Simulation summary

According to DFT (PBEsol), Pt3Ni3Ge2Si (Pm) (-1.5% biaxial strain in the (001) plane) has a cell volume per atom of 13 A^3/atom. At the DFT (PBE) level, TiTaC2 (titanium tantalum carbide) (R3m) shows a cell volume per atom of 14 A^3/atom.